DFT results

hydroxyl-covered monoclinic HfO2(-111) with OH densities of 2.3 nm⁻² (terminal) and 2.3 nm⁻² (bridging), surface Hf atom (bonded to 6 O, and to I of the adsorbate; 1.8 Å below the adsorbate-free surface's top heavy atom; one of 2 alike) beside reacted SiI4 (split into I3Si (on Hf and O) and I (on Hf)), coverage = 0.76/nm2 by r2SCAN ΔSCF on r2SCAN+rVV10 geometries (remark: its lab check passed, but had no case like this; other products may be lower; less sure for a transition metal in a compound) → core-level Hf 4f7/2 binding-energy shift (relative to the substrate's own line) -0.02 eV, initial-state part of the Hf 4f7/2 shift (relative to the substrate's own line) 0.06 eV, final-state (screening) part of the Hf 4f7/2 shift (relative to the substrate's own line) -0.08 eV